CoP2O7 (P-1)
functional: r2SCAN+U
mean electron mass: 13.00 electron masses

AlCa₂Pt₃Si₄ (P4̄m2)
functional: DFT-r2SCAN
states at the Fermi level: 0.35 per eV per atom

HfIrSc₂ (Cmcm)
functional: DFT-r2SCAN
mean Bader basin volume (Sc): 12.7 Å³
mean Bader basin volume (Hf): 26.1 Å³
mean Bader basin volume (Ir): 32.4 Å³

CoGe₂IrMn₂Ti₂ (P4̄m2)
functional: DFT-r2SCAN
absorption of a small sphere in water (400 to 700 nm): 5.6 μm²/μm³
absorption of a small sphere in water (700 to 1350 nm): 1.2 μm²/μm³

Al₃Mn₂V₃ (Immm)
functional: DFT-r2SCAN
volume: 14.0 Å³ per atom

F₆FrSe (R3̄m)
functional: DFT-r2SCAN
electrons per atom (filled shells, Se 4p): 1.4
band centre from the valence band top (filled shells, Se 4p): -7.83 eV
electrons per atom (filled shells, F 2p): 5.4
band centre from the valence band top (filled shells, F 2p): -4.36 eV

CrSb(PO4)2 (P21/m)
functional: r2SCAN+U shifted to the HSE06 gap
onset of direct absorption at 1 per μm: 4.18 eV
calculated onset above band gap: 0.09 eV
onset of direct absorption at 10 per μm: 4.85 eV
direct absorption at 589 nm: 0.00 per μm
efficiency of an ideal solar cell 0.5 μm thick by direct absorption: 0.0 %

ClCoS (C2/m)
functional: r2SCAN+rVV10
mean electron mass: 0.85 electron masses

Ga₂Zr₃ (P4/mbm)
functional: DFT-r2SCAN
electrons per atom (filled shells, Zr 4d): 3.0
band centre from the Fermi level (filled shells, Zr 4d): -1.25 eV
electrons per atom (filled shells, Ga 4s): 1.1
band centre from the Fermi level (filled shells, Ga 4s): -6.42 eV
electrons per atom (filled shells, Ga 4p): 2.4
band centre from the Fermi level (filled shells, Ga 4p): -1.97 eV

AgMnPd₂ (I4/mmm)
functional: DFT-r2SCAN
nearest neighbours (Mn–Pd): 2.76 Å
nearest neighbours (Pd–Ag): 2.76 Å

Ba₂CaMoO₆ (C2/m)
functional: DFT-r2SCAN
quadrupole coupling size (Ca): 0.248 MHz
highest NQR line (Ca): 0.048 MHz
field gradient Vzz (Mo): 0.31 ×10²¹ V/m²
field gradient's asymmetry (Mo): 0.31
quadrupole coupling size (Mo): 0.165 MHz
highest NQR line (Mo): 0.049 MHz

Ga₃Ni₁₂Si (P4/mmm)
functional: DFT-r2SCAN
energy of formation: -0.32 eV per atom

AsBa₄BrS₂ (P2/m)
functional: r2SCAN+rVV10
hole mass (along b): 0.31 m_e
hole mass (at 2° from [101]): 1.2 m_e
hole mass (at 2° from [10−1]): 7.4 m_e

CuFrS₃Yb (Cmcm)
functional: r2SCAN+rVV10
states at the Fermi level: 0.50 per eV per atom

Br₈In₃PbTl₃ (R3̄m)
functional: r2SCAN+rVV10
mean Bader basin volume (Tl): 33.0 Å³
mean Bader basin volume (Pb): 25.4 Å³
mean Bader basin volume (In): 31.8 Å³
mean Bader basin volume (Br): 39.5 Å³

CeNa₃Np₂Se₆ (C2/m)
functional: r2SCAN+rVV10
site moments (Ce): 1.05 μB
site moments (Np): 3.73 μB

BaCuInP₂ (C2/m)
functional: r2SCAN shifted to the HSE06 gap
refractive index at 589 nm (along b): 3.72
refractive index at 589 nm (along c): 3.98
refractive index at 589 nm (perpendicular to the bc plane): 4.66

CCeMo₂Si₂ (P4/mmm)
functional: DFT-r2SCAN
mean Bader basin volume (Ce): 19.3 Å³
mean Bader basin volume (Mo): 14.8 Å³
mean Bader basin volume (Si): 17.8 Å³
mean Bader basin volume (C): 10.7 Å³

Na₄S₈Sn₃ (C2/c)
functional: DFT-r2SCAN
hole mass (along b): 3.8 m_e
hole mass (at 20° from the normal to the bc plane): 6.2 m_e
hole mass (at 20° from c): 17 m_e

Cu₂InLa₂ (Cmmm)
functional: DFT-r2SCAN
nearest neighbours (Cu–Cu): 2.59 Å
nearest neighbours (Cu–In): 2.95 Å
nearest neighbours (La–Cu): 3.05 Å

La2Au15Sn2 (R-3m)
functional: DFT-r2SCAN
mean Bader basin volume (La): 21.9 Å³
mean Bader basin volume (Au): 20.1 Å³
mean Bader basin volume (Sn): 21.3 Å³

Lu2ZrO5 (Cmcm)
functional: DFT-r2SCAN
mean electron mass: 0.51 electron masses

Y4RhS3 (Cmmm)
functional: DFT-r2SCAN
elastic constant (C44): 40.2 GPa
elastic constant (C55): 75.9 GPa
elastic constant (C66): 33.1 GPa

Mg3Rh2Au (P4/mmm)
functional: DFT-r2SCAN
interband ε2 (0.5 eV): 51
interband ε2 (0.75 eV): 55
interband ε2 (1 eV): 36
interband ε2 (1.25 eV): 35
interband ε2 (1.5 eV): 26
interband ε2 (2 eV): 16